Calculated properties

With r²SCAN, we obtain for Hf3Ti2In [Cmmm] a hafnium 5d occupation number per atom of 3.1, a mean energy of the filled hafnium 5d states measured from the Fermi level of -1.49 eV, a titanium 3d occupation number per atom of 2.8, a mean energy of the filled titanium 3d states measured from the Fermi level of -1.10 eV, an indium 5s occupation number per atom of 1.1 and a mean energy of the filled indium 5s states measured from the Fermi level of -6.30 eV.
Calculations on Sr4BiSbN [Cmcm] with r2SCAN+rVV10 yield a bismuth 6s occupation number per atom of 1.8, a mean energy of the filled bismuth 6s states measured from the Fermi level of -9.47 eV, a bismuth 6p occupation number per atom of 4.8, a mean energy of the filled bismuth 6p states measured from the Fermi level of -0.80 eV, an antimony 5s occupation number per atom of 1.8 and a mean energy of the filled antimony 5s states measured from the Fermi level of -7.79 eV.